DFT results

Within r²SCAN, the (113) surface of Mn2FeRh3Sb2 [P-4m2] is found to have a γ_surf of 1.4 J m⁻².